Simulation summary

compound, symmetry, system, theory, result
WMo3, Immm, -, mBEEF, DOS within ~0.2 eV of EF 0.528 states/eV per atom; ⟨vF⟩ 7.491 10⁵ m/s
La2Ag2O5, C2/m, at 8 gigapascals, DFT (PBEsol), DOS within ~0.2 eV of EF 0.277 states/eV per atom
La2PtAl3, R-3m, at 1 gigapascals, r2SCAN+SOC, DOS within ~0.2 eV of EF 0.500 states/eV per atom
TiNiSi2, P4/nmm, -, hybrid DFT (HSE06), DOS within ~0.2 eV of EF 0.486 states/eV per atom; arithmetic mean of the Voigt and Reuss shear moduli 87.22 GPa; VRH-averaged elastic modulus E 218.1 GPa; stiffness matrix element C11 253.5 GPa; stiffness matrix element C12 106.3 GPa; stiffness matrix element C13 95.00 GPa
CdZrAg, P63/mmc, -, DFT (PBEsol), DOS within ~0.2 eV of EF 0.460 states/eV per atom; arithmetic mean of the Voigt and Reuss shear moduli 42.11 GPa; VRH-averaged elastic modulus E 111.9 GPa; stiffness matrix element C11 203.6 GPa; stiffness matrix element C12 74.91 GPa; stiffness matrix element C13 55.74 GPa
Sc3AuGa2, P4/mmm, -, DFT (LDA), DOS within ~0.2 eV of EF 0.776 states/eV per atom
HfV2C2, R-3m, -, r2SCAN+rVV10+SOC, DOS within ~0.2 eV of EF 0.377 states/eV per atom
infinite-layer SrCuO2, -, +2.4% strain applied along the [110] axis, DFT (LDA), DOS within ~0.2 eV of EF 0.188 states/eV per atom; ⟨vF⟩ 6.507 10⁵ m/s
La2InN, P6_3/mmc, -, DFT (PBEsol), DOS within ~0.2 eV of EF 1.039 states/eV per atom; arithmetic mean of the Voigt and Reuss shear moduli 17.19 GPa; VRH-averaged elastic modulus E 47.08 GPa; stiffness matrix element C11 79.74 GPa; stiffness matrix element C12 49.18 GPa; stiffness matrix element C13 44.02 GPa
Nb3Sc2Zn, P4/mmm, in the unit cell of Zr3Sc2Zn, vdW-DF3-opt2, DOS within ~0.2 eV of EF 1.156 states/eV per atom
WMn2Pt, P4/mmm, -, WC, DOS within ~0.2 eV of EF 0.779 states/eV per atom; ⟨vF⟩ 3.827 10⁵ m/s; spin polarization near the Fermi level -35.71 %; maximum site-projected spin moment 1.253 μ_B
Au3Ni, P6_3/mmc, -, hybrid DFT (HSE06), DOS within ~0.2 eV of EF 0.331 states/eV per atom